r²SCAN gives orthorhombic Mn2VB4 (Immm, orthorhombic) an atomic volume of 8.2 Å3/atom.
r²SCAN predicts that tetragonal Pt2DySi2 (I4/mmm, tetragonal) has a formation enthalpy of -1.10 eV per atom.
HSE predicts that triclinic V4Bi6SrO20 (P-1, triclinic) has a Young's modulus E from the HSE06 hybrid functional of 63 GPa, a shear modulus μ of 27 GPa, a volumetric elastic modulus of 34 GPa, a minimum shear modulus of 10.1 GPa and a minimum Poisson's ratio ν_min of -0.347.
HSE gives rhombohedral ZnPbF6 (R-3, rhombohedral) a theoretical bandgap of 4.09 eV.